Computed values

DFT-PBEsol gives Cu2GePSr (I4mm) a V/N of 16.9 Å³/atom.
DFT-r2SCAN predicts that PtRb2Se2 (Immm) ((100) biaxial strain, ε = +1.2%) has a theoretical E_gap of 1.26 eV.
DD-RSH-CAM+SOC predicts that MoO12Y6 (R-3) (applied [11-20]–[1-100] shear of +1.5%) has a theoretical min. direct gap of 4.839 eV.
HISS gives LiSrRhF6 (P312) a theoretical min. direct gap of 6.126 eV, a modulus of rigidity (Hill average) of 26.23 GPa, a VRH Young's modulus of 68.95 GPa, a C11 of 90.24 GPa, a C12 of 42.27 GPa and a C13 of 50.13 GPa.